First-principles data

1. D022 tantalum trialuminide, Au incorporated on the Al sublattice (Au_Al) (site 1 of 2), substituted fraction x = 1/27: r2SCAN meta-GGA unit-cell parameter a 3.847 angstrom, unit-cell edge length c 8.525 angstrom, mean dopant-site bond length (CN = 12) 2.834 angstrom, relative change in volume per atom 0.828 %